We ran DFT-PBE on the (11-20) surface of AlBN2 in P3m1 (5.7 Å film) and found that its calculated min. direct gap is 2.474 eV.